First-principles data

We ran r2SCAN meta-GGA on HgZn5S4Te2 [R3] and found that its volume per atom is 23 Å^3/atom.
When Al₂In₄PAs₅ [P3m1, trigonal] is calculated with WC, the m_h* (harmonic average over directions) is 0.086 m_e.
When Co₂Gd₂SiGe₅ [Amm2, orthorhombic] is calculated with GGA-PBEsol, the D(E) averaged from about 0.4 eV below to about 0.4 eV above E_F is 0.465 states/eV per atom, the spin polarization ratio near the Fermi energy is -29.85 %, the arithmetic mean of the Voigt and Reuss shear moduli is 58.94 GPa, the Hill-averaged Young's modulus is 150.6 GPa, the max. Γ phonon freq. (computed cell) is 406.5 cm⁻¹ and the maximum spin magnetic moment on a single atom is 6.925 μB.
We ran DFT-LDA on SnAlV₆ [Amm2, orthorhombic] and found that its volume per atom is 14 Å^3/atom.
We ran GGA-PBEsol on YRuPO [P4/nmm] (remark: without LO-TO splitting) and found that its highest Γ-point phonon frequency is 496 cm⁻¹.
When CdK₂RbCsAs₂ [R3m, rhombohedral] is calculated with r2SCAN meta-GGA (remark: without LO-TO splitting), the highest Γ-point phonon frequency is 258 cm⁻¹.
We ran M06 on ScLaN₂ [P3m1, trigonal] and found that its theoretical direct gap E_g,dir is 1.757 eV.
When scheelite-type BaWO4 [I41/a] (+3% biaxial strain in the (001) plane) is calculated with HSE06 hybrid DFT, the theoretical direct gap E_g,dir is 6.307 eV.
When ordered Ca₀.₈Ba₀.₂Te [I4/mmm, tetragonal] is calculated with GGA-PBEsol, the average electron effective mass is 0.34 m_e.
We ran DFT-LDA on BiCu₂LiS₄ [I4̄2m, tetragonal] (under biaxial strain of +1.5% in the (001) plane, other dimensions fixed) and found that its theoretical band gap is 0.0 eV.
We ran r2SCAN meta-GGA on MoBiSr₄H₄ [Cmmm, orthorhombic] and found that its formation energy is -0.3 eV per atom.
When PbPdF₆ [R3̄, rhombohedral] (under biaxial strain of +2% in the (0001) plane, other dimensions fixed) is calculated with HSE06 hybrid DFT (remark: doubtful: it relaxed to a cell whose proportions differ from the given one's by over 8%), the theoretical band gap is 3.5 eV.
When ZnIrBa₂O₆ [Fm3̄m, cubic] (-1% equibiaxial strain in (001)) is calculated with PET-OMat-S (machine-learned potential) (remark: not the ground state; without LO-TO splitting), the highest Γ-point phonon frequency is 711 cm⁻¹.
When dihafnium silicide (Hf₂Si) [I4/mcm, tetragonal] (+1.2% equibiaxial strain in (001)) is calculated with r2SCAN meta-GGA, the D(E) averaged from about 0.2 eV below to about 0.2 eV above E_F is 0.319 states/eV per atom, the strain energy E_s is 5.229 meV atom⁻¹ and the mean in-plane stress σ_∥ (positive = tensile) is 3.740 GPa.
When AuBaSi [P6₃/mmc, hexagonal] is calculated with r2SCAN meta-GGA, the ρ is 7.370 g/cc, the mean nearest-neighbour distance is 2.850 Å, the unit-cell parameter a is 4.337 Å, the unit-cell parameter c is 10.03 Å and the mean distance between the gold site and the 3 closest atoms is 2.504 Å.
When HfTa₂C₃ [Immm, orthorhombic] (lattice fixed to that of Ta₂TiC₃) is calculated with SG4, the D(E) averaged from about 0.2 eV below to about 0.2 eV above E_F is 0.258 states/eV per atom.
When MgSiPAs [I2₁2₁2₁, orthorhombic] is calculated with HSE06 hybrid DFT, the unit-cell parameter a is 5.778 Å, the b lattice parameter is 5.856 Å, the unit-cell parameter c is 10.43 Å, the ρ is 2.980 g/cc and the mean nearest-neighbour distance is 2.357 Å.
We ran HSE06 hybrid DFT on CuAuSrSi₂ [I4̄m2, tetragonal] (-0.8% axial strain in the [001] direction) (remark: without LO-TO splitting) and found that its highest Γ-point phonon frequency is 376 cm⁻¹.
When W4V2CN5 [P3m1] is calculated with DFT-LDA (remark: doubtful: it includes the strain energy of another functional's geometry), the formation energy is -0.7 eV per atom.
We ran r2SCAN meta-GGA on MgSrO₂ [R3̄m, rhombohedral] and found that its volume per atom is 13 Å^3/atom.
We ran LAK on MgNbOsGa [F-43m] and found that its average electron effective mass is 0.40 m_e.
We ran DFT-LDA on Cd₃MgTeS₂Se [Pm, monoclinic] and found that its volume per atom is 27 Å^3/atom.
We ran r²SCAN-L on Ti₂HfCN [Imm2, orthorhombic] and found that its D(E) averaged from about 0.4 eV below to about 0.4 eV above E_F is 0.428 states/eV per atom and its enthalpy of mixing ΔH_mix from the Immm end members HfTi₂N₂ and HfTi₂C₂ is -24.08 meV atom⁻¹.
We ran r2SCAN meta-GGA on Co₅Ti [P6̄2m, hexagonal] (remark: doubtful; without LO-TO splitting) and found that its highest Γ-point phonon frequency is 266 cm⁻¹.
We ran GGA-PBEsol on SnRhSr [P4/nmm, tetragonal] (remark: doubtful: the average over energy may be far from the value at the Fermi level itself, and can even change the other way) and found that its D(E) averaged from about 0.2 eV below to about 0.2 eV above E_F is 0.732 states/eV per atom.
When Ge₃Si₁₁ [I4̄m2, tetragonal] is calculated with GGA-PBEsol, the elastic modulus C13 is 58.20 GPa, the elastic modulus C33 is 147.8 GPa, the elastic modulus C44 is 71.54 GPa, the Poisson's ratio from the Hill-averaged bulk and shear moduli is 0.225, the Vickers hardness predicted by an empirical model is 8.996 GPa and the polycrystalline longitudinal sound velocity is 7.429 km s⁻¹.
When SnGa₂Sr₃Ge [Imm2, orthorhombic] is calculated with GGA-PBEsol, the formation energy is -0.6 eV per atom.
We ran GGA-PBEsol on NaBZrO₄ [I4̄, tetragonal] and found that its bulk modulus is 53 GPa.
When Mg₂Ca₂SiGe [Pmc2₁, orthorhombic] is calculated with GGA-PBEsol, the bulk modulus is 51 GPa.
When Al₂Cu₂Pd₂TiNb [P4̄m2, tetragonal] is calculated with vdW-DF-C09, the D(E) averaged from about 0.2 eV below to about 0.2 eV above E_F is 0.334 states/eV per atom.
We ran PET-MAD-S 1.6 (machine-learned potential) on Li2ThPbSe4 [P2/m] and found that its minimum optical phonon frequency ω_min at the Γ point (imaginary modes negative) is 36.20 cm⁻¹.
We ran MACE-MPA-0+D3(BJ) (machine-learned potential) on monoclinic arsenic(III) selenide (-3% strain along [001], no Poisson relaxation) (remark: doubtful: it relaxed to a cell whose proportions differ from the given one's by over 8%) and found that its strain energy E_s is 5.889 meV atom⁻¹ and its tension-positive uniaxial stress is -2.517 GPa.